r2SCAN+rVV10 run on cubic Fe(111)/hexagonal CdS(10-10) junction (remark: this method failed a lab check: work of separation) finished: work of separation = 1.95 J/m²
r2SCAN+rVV10 run on Ir(111)/TaSi2(10−11) stack (remark: this method failed its lab check) finished: work of separation = 4.52 J/m², work of adhesion (at most twice the metal's surface energy) = 4.52 J/m², contact angle = 56 degrees
r2SCAN+rVV10 run on pyrite-type PdAs2(100)/tetragonal Si3Ge(210) [diamond structure (310)] junction (remark: this method failed a lab check: work of separation) finished: work of separation = 1.69 J/m²
r2SCAN+rVV10 run on Li(110) on Ni2Si(100) (Co2Si structure) (remark: this method failed its lab check) finished: work of separation = 2.33 J/m², work of adhesion (at most twice the metal's surface energy) = 1.10 J/m², contact angle = 0 degrees